Calculated properties

crystal & space group & case & method & remark & result \\
\hline
CuZn2Ge & P63/mmc & - & r²SCAN & - & near-Fermi-level density of states (DOS, window half-width ≈ 0.2 eV) 0.318 states/eV per atom \\
FeIr2Ga & Fm-3m & at 6 GPa & optB86b-vdW+SOC & - & near-Fermi-level density of states (DOS, window half-width ≈ 0.2 eV) 0.775 states/eV per atom; highest spin magnetic moment among all atomic sites 3.009 Bohr magnetons; highest atom-resolved orbital moment mL in absolute value 0.067 Bohr magnetons \\
CuRhSc2 & Fm-3m, No. 225 & - & HISS & - & near-Fermi-level density of states (DOS, window half-width ≈ 0.2 eV) 0.489 states/eV per atom; average Fermi velocity 6.752 10⁵ m/s; arithmetic mean of the Voigt and Reuss shear moduli 41.94 GPa; Hill-averaged Young's modulus 112.8 GPa; elastic constant C11 173.2 GPa; elastic constant C12 94.49 GPa \\
ZrNi3Ge2Si2 & Pm & +3.6% shear strain between [010] and [100] & HSE & - & near-Fermi-level density of states (DOS, window half-width ≈ 0.2 eV) 0.257 states/eV per atom; ΔE vs. the undeformed cell 3.636 meV per atom; shear component of the stress tensor 2.249 GPa \\
SnInAg & F-43m, No. 216 & with the lattice vectors of CuInSn & MS-PBEl & - & near-Fermi-level density of states (DOS, window half-width ≈ 0.2 eV) 0.310 states/eV per atom; average Fermi velocity 12.23 10⁵ m/s \\
Ir4RuMn & P2/m, No. 10 & - & TASK & - & near-Fermi-level density of states (DOS, window half-width ≈ 0.2 eV) 0.765 states/eV per atom; spin polarisation near the Fermi level 21.39 %; highest spin magnetic moment among all atomic sites 3.684 Bohr magnetons \\
MgSiB4 & P6/mmm, No. 191 & with the lattice vectors of MgAlB4 & r2SCAN+D3(BJ) & - & near-Fermi-level density of states (DOS, window half-width ≈ 0.2 eV) 0.139 states/eV per atom \\
CdBiP & C2 & - & BEEF-vdW & - & near-Fermi-level density of states (DOS, window half-width ≈ 0.2 eV) 0.084 states/eV per atom \\
Na4Ga3Ge & Pmm2 & - & r²SCAN & - & near-Fermi-level density of states (DOS, window half-width ≈ 0.2 eV) 0.342 states/eV per atom \\
Co4HfGe3 & I4/mmm, No. 139 & - & rMS-RPBEl & - & near-Fermi-level density of states (DOS, window half-width ≈ 0.2 eV) 0.521 states/eV per atom; spin polarisation near the Fermi level -10.45 %; highest spin magnetic moment among all atomic sites 0.622 Bohr magnetons \\
ReCl6 & P-31m, No. 162 & (0001) plane strained biaxially by -2% & PBEsol+SOC & - & near-Fermi-level density of states (DOS, window half-width ≈ 0.2 eV) 0.657 states/eV per atom; highest spin magnetic moment among all atomic sites 0.451 Bohr magnetons; highest atom-resolved orbital moment mL in absolute value 0.126 Bohr magnetons \\
CoIr2Fe & Pmmn, No. 59 & - & PBEsol+SOC & - & near-Fermi-level density of states (DOS, window half-width ≈ 0.2 eV) 1.262 states/eV per atom; highest spin magnetic moment among all atomic sites 1.892 Bohr magnetons; highest atom-resolved orbital moment mL in absolute value 0.096 Bohr magnetons \\
In3GaBSb5 & R3m & -3% uniaxial strain along [0001] & r²SCAN & - & near-Fermi-level density of states (DOS, window half-width ≈ 0.2 eV) 0.082 states/eV per atom; ΔE vs. the undeformed cell 8.406 meV per atom; axial stress under uniaxial loading (tensile positive) -2.844 GPa \\
InCu6Pt & P-6m2, No. 187 & - & r²SCAN & - & near-Fermi-level density of states (DOS, window half-width ≈ 0.2 eV) 0.328 states/eV per atom \\
GaLa2Te & R-3m, No. 166 & - & r²SCAN & - & near-Fermi-level density of states (DOS, window half-width ≈ 0.2 eV) 0.610 states/eV per atom; average Fermi velocity 3.677 10⁵ m/s; arithmetic mean of the Voigt and Reuss shear moduli 22.10 GPa; Hill-averaged Young's modulus 58.07 GPa; elastic constant C11 76.83 GPa; elastic constant C12 31.12 GPa \\
TiPtCoCu & Pmmm & - & LDA & - & near-Fermi-level density of states (DOS, window half-width ≈ 0.2 eV) 0.249 states/eV per atom; average Fermi velocity 3.372 10⁵ m/s \\
Mg3Sc2Ge & Pm, No. 6 & - & r²SCAN & - & near-Fermi-level density of states (DOS, window half-width ≈ 0.2 eV) 0.825 states/eV per atom \\
GaTl2Zr & I4/mmm, No. 139 & - & HISS+SOC & - & near-Fermi-level density of states (DOS, window half-width ≈ 0.2 eV) 0.265 states/eV per atom; average Fermi velocity 8.357 10⁵ m/s \\
Co4PtAl5 & P4/mmm & - & PBEsol+SOC & - & near-Fermi-level density of states (DOS, window half-width ≈ 0.2 eV) 0.358 states/eV per atom \\
ordered TiSi0.5Ge0.5 & C2/m, No. 12 & (100) plane strained biaxially by +1% & WC & - & near-Fermi-level density of states (DOS, window half-width ≈ 0.2 eV) 0.567 states/eV per atom \\
AlCu5NiRu & Pmm2, No. 25 & pressure: 4 GPa & r²SCAN & - & near-Fermi-level density of states (DOS, window half-width ≈ 0.2 eV) 0.712 states/eV per atom \\
AlPt3Mg4 & P4/mmm, No. 123 & with the lattice vectors of Mg4Pt3In & AM05 & - & near-Fermi-level density of states (DOS, window half-width ≈ 0.2 eV) 0.329 states/eV per atom \\
Al2Cr3MoC2 & P3m1, No. 156 & - & HSEsol+SOC & - & near-Fermi-level density of states (DOS, window half-width ≈ 0.2 eV) 0.330 states/eV per atom \\
WPbF6 & R-3, No. 148 & - & r²SCAN & - & near-Fermi-level density of states (DOS, window half-width ≈ 0.2 eV) 1.827 states/eV per atom \\
Ba3Zn2Ge2 & Immm & - & GGA-PBEsol & - & near-Fermi-level density of states (DOS, window half-width ≈ 0.2 eV) 0.601 states/eV per atom; arithmetic mean of the Voigt and Reuss shear moduli 15.87 GPa; Hill-averaged Young's modulus 41.20 GPa; Hill-averaged Poisson ratio 0.298; aggregate compressional wave velocity VP 3.164 km/s; transverse elastic wave velocity in the polycrystal 1.697 km/s \\
In2AgMnTe4 & I-42m, No. 121 & - & HSE12s & - & near-Fermi-level density of states (DOS, window half-width ≈ 0.2 eV) 0.300 states/eV per atom; spin polarisation near the Fermi level -17.50 %; highest spin magnetic moment among all atomic sites 4.712 Bohr magnetons \\
AgCoW2 & Pmm2, No. 25 & - & mTASK & - & near-Fermi-level density of states (DOS, window half-width ≈ 0.2 eV) 0.725 states/eV per atom; average Fermi velocity 3.575 10⁵ m/s \\
ZnAu4Zr2Y & R-3m, No. 166 & with the lattice vectors of YZr2Rh4Zn & GGA-PBEsol & - & near-Fermi-level density of states (DOS, window half-width ≈ 0.2 eV) 0.619 states/eV per atom \\
V3TeSe & Cmcm, No. 63 & - & OFR2 & doubtful & near-Fermi-level density of states (DOS, window half-width ≈ 0.2 eV) 0.803 states/eV per atom \\
MoCrTa2 & P4/mmm, No. 123 & - & r²SCAN & - & near-Fermi-level density of states (DOS, window half-width ≈ 0.2 eV) 0.879 states/eV per atom; average Fermi velocity 5.315 10⁵ m/s \\
Rh4VTi3 & I4/mmm, No. 139 & - & HSE & - & near-Fermi-level density of states (DOS, window half-width ≈ 0.2 eV) 0.513 states/eV per atom; spin polarisation near the Fermi level -11.69 %; highest spin magnetic moment among all atomic sites 2.098 Bohr magnetons \\
SnTe & P6_3/mmc, No. 194 & NiAs-type starting geometry & MS2 & - & near-Fermi-level density of states (DOS, window half-width ≈ 0.2 eV) 0.188 states/eV per atom; average Fermi velocity 6.146 10⁵ m/s \\